First-principles data

With HSE06 on r2SCAN geometries, we obtain for an O atom (bonded to 1 Ga and 2 Zn; 3.55 Å from the defect) at an O vacancy (charge +2; the missing O was bonded to 1 In, 1 Ga and 1 Zn; nearest metals In at 2.1 Å, Zn at 2.2 Å, Ga at 2.4 Å, Zn at 2.9 Å and Zn at 3.0 Å) in amorphous InGaZnO4 (remark: such values missed their lab check; a learned potential made the glass) a C_Q(¹⁷O) of 4.64 MHz.